Simulation summary

1. Ba2Sc2O5 (space group P4/mmm): DFT-HSE06 (remark: doubtful) direction-averaged hole mass mh (harmonic mean) 1.155 m_0
2. MnGeBr4 (space group C2/m): r2SCAN+rVV10 direction-averaged hole mass mh (harmonic mean) 1.115 m_0, shear modulus (VRH average) 10.97 GPa, Hill Young's modulus EH 28.02 GPa, highest spin moment of any atom 4.605 Bohr magnetons, Poisson's ratio νH in the Hill approximation 0.277
3. triclinic C₁₀H₁₂P₂O₄ (space group P1̄): MGGAC (remark: doubtful) direction-averaged hole mass mh (harmonic mean) 2.622 m_0
4. orthorhombic aluminum monoxide (space group Imm2): DFT-r2SCAN direction-averaged hole mass mh (harmonic mean) 1.377 m_0
5. PbH3BrClF (space group Pnma): vdW-DF-cx direction-averaged hole mass mh (harmonic mean) 2.738 m_0
6. hafnon (hafnium silicate), under uniaxial strain of -1% in the [001] direction: GAM direction-averaged hole mass mh (harmonic mean) 2.423 m_0, total energy per atom referenced to zero strain 1.342 meV/atom, uniaxial normal stress (compression negative) -3.727 GPa
7. triclinic AuKS₂O₈ (space group P1̄): AK13 (remark: doubtful) direction-averaged hole mass mh (harmonic mean) 4.197 m_0
8. triclinic C₁₄N₂H₆SeS (space group P1): r2SCAN+D4 (remark: doubtful) direction-averaged hole mass mh (harmonic mean) 0.489 m_0
9. cubic BiTiBaNaO₆ (space group F4̄3m): DFT-PBEsol (remark: doubtful) direction-averaged hole mass mh (harmonic mean) 1.284 m_0
10. monoclinic C₁₆H₆Cl₂N₄ (space group P2₁/c): rVV10 direction-averaged hole mass mh (harmonic mean) 3.006 m_0
11. triclinic C₆H₂₂Br₄N₂Sn (space group P1̄), at 4 GPa: DFT-r2SCAN direction-averaged hole mass mh (harmonic mean) 2.151 m_0
12. rhombohedral tin disulfide (space group R3̄m): r2SCAN+D3(BJ) (remark: doubtful) direction-averaged hole mass mh (harmonic mean) 1.315 m_0
13. orthorhombic Bi₂GeO₅ (space group Cmc2₁), under uniaxial strain of -2.4% in the [010] direction: DFT-r2SCAN direction-averaged hole mass mh (harmonic mean) 1.520 m_0, total energy per atom referenced to zero strain 2.975 meV/atom, uniaxial normal stress (compression negative) -2.495 GPa
14. trigonal PbCa₂O₃ (space group P3̄m1): DFT (LDA) direction-averaged hole mass mh (harmonic mean) 0.646 m_0, shear modulus (VRH average) 71.75 GPa, Hill Young's modulus EH 180.1 GPa, C11 212.4 GPa, C12 69.42 GPa
15. tetragonal ordered In₀.₂Al₀.₈As₀.₈Sb₀.₂ (space group I4̄m2): TASK direction-averaged hole mass mh (harmonic mean) 0.268 m_0
16. tetragonal NaIF (space group I4/mmm): DFT-r2SCAN direction-averaged hole mass mh (harmonic mean) 0.790 m_0
17. monoclinic C₂HgN₂Se₂ (space group P2₁/c), under uniaxial strain of -1% in the [010] direction: r2SCAN+D3(BJ) (remark: doubtful) direction-averaged hole mass mh (harmonic mean) 1.208 m_0
18. orthorhombic scandium oxyfluoride (space group Pmmn): HSE06+D3(BJ) (remark: doubtful) direction-averaged hole mass mh (harmonic mean) 1.338 m_0
19. orthorhombic copper(I) dicyanamide (space group Pnma), (001) biaxial strain, ε = +1%: DFT-PBEsol (remark: doubtful) direction-averaged hole mass mh (harmonic mean) 1.092 m_0
20. orthorhombic Al₄B₃P₇ (space group Imm2), lattice fixed to that of Al₄B₃As₇: DFT-r2SCAN direction-averaged hole mass mh (harmonic mean) 0.293 m_0, shear modulus (VRH average) 64.98 GPa, Hill Young's modulus EH 145.2 GPa, Poisson's ratio νH in the Hill approximation 0.118, polycrystalline P-wave velocity 8.133 km s⁻¹
21. SrHOCl (space group P63mc): mBJ (remark: doubtful) direction-averaged hole mass mh (harmonic mean) 8.206 m_0
22. tetragonal ordered Ba₀.₅Sr₀.₅WO₄ (space group I4̄): DFT-PBEsol direction-averaged hole mass mh (harmonic mean) 2.561 m_0
23. trigonal zirconium molybdate (space group P3̄m1), at 3 GPa: r2SCAN+rVV10 direction-averaged hole mass mh (harmonic mean) 2.180 m_0
24. triclinic ordered CsSbTe₀.₅Se₁.₅ (space group P1): DFT-PBEsol (remark: doubtful) direction-averaged hole mass mh (harmonic mean) 1.985 m_0